Task: estimate the r2SCAN+rVV10 with HSE06 band edges result for a Cu2O (111) (Pn-3m)/HfS2 (0001) (P-3m1) stack.
Answer: valence band discontinuity ΔEv (positive if higher in the film) 0.88 eV and conduction band discontinuity ΔEc (positive if higher in the film) 0.99 eV

Task: estimate the r2SCAN with HSE06 band edges result for YIn3 on H-terminated diamond(111) (remark: this method failed its lab check).
Answer: electron barrier height 4.70 eV and hole barrier height 0.59 eV